DFT results

cubic PbTiO3 (space group Pm-3m) by HSE06 with spin-orbit coupling where it matters, over all directions -> electron effective mass 0.74 m_e